HSE06+D3 gives alpha-KrF2 (under 2 GPa) a calculated band gap of 5.22 eV.
DFT (LDA) gives Nb4RuCo4Ni in P4/mmm a calculated band gap of 0.00 eV.